Simulation summary

According to GGA-PBE, Cs5CuSe3 (R3m) has a volume per atom of 49 Å3/atom.
At the HSEsol level, BaHgO2 (P6_3/mmc, no. 194) shows a magnetic moment of 0.0 Bohr magnetons per atom.
According to r²SCAN+rVV10, NiMnSe3 (P-3m1, no. 164) (remark: the magnetic order is undecided) has a site magnetic moment (max.) of 3.81 μB, a μ_0M_s of 0.42 T, a magnitude of the spin polarization at the Fermi level of 37 % and an E(lowest non-FM order) − E(FM) of 1 meV per magnetic atom.
At the r²SCAN level, Co12P7 (P-6) shows a site magnetic moment (max.) of 1.11 μB, a μ_0M_s of 0.00 T, a magnitude of the spin polarization at the Fermi level of 0.0 % and an E(lowest non-FM order) − E(FM) of -11 meV per magnetic atom.
At the r²SCAN linear response, mean field level, VO2 (vanadium dioxide) (Pca2_1, no. 29) (transition: Curie) shows a linear-response mean-field estimate of the Curie point of 559 K.
According to r²SCAN+U, Fe3V2O10 (P-1, no. 2) has a site magnetic moment (max.) of 3.94 μB, a μ_0M_s of 0.00 T and an E(lowest non-FM order) − E(FM) of -52 meV per magnetic atom.
According to GGA-PBE, NiRu3Os2Ir2 (Cmmm, no. 65) has a magnetic moment of 0.0 Bohr magnetons per atom.
According to r²SCAN+rVV10, Na4AgBr5 (R-3m, no. 166) has a magnetic moment of 0.0 Bohr magnetons per atom.
According to r²SCAN+rVV10, PbSCl (C2/m) has a formation energy per atom of -0.9 eV per atom.
According to r²SCAN, Gd2Bi (I4/mmm, no. 139) has a calculated electronic band gap of 0.0 eV.
According to r²SCAN, kononovite (NaMg(SO4)F) has a ρ_calc of 2.95 g/cm³, an energy relative to competing phases of -13 meV/atom and an atomization energy per atom of 4.64 eV per atom.
At the HSE level, BaSiSe3 (C2/m, no. 12) shows a calculated smallest direct band-gap energy Eg,dir of 3.15 eV.
At the r²SCANh level, CrF2 (chromium difluoride) (P2_1/c, no. 14) shows a magnetic moment of 0.0 Bohr magnetons per atom.
According to r²SCAN, KMn3O6 (P2_1/m, no. 11) has a ρ_calc of 3.57 g/cm³, an energy relative to competing phases of 10 meV/atom and an atomization energy per atom of 4.83 eV per atom.
At the r²SCAN level, NbMn2Si2 (I4/mmm, no. 139) shows a formation energy per atom of -0.4 eV per atom.
According to HSE, AgInPo2 (I-42d, no. 122) has a volume per atom of 38 Å3/atom.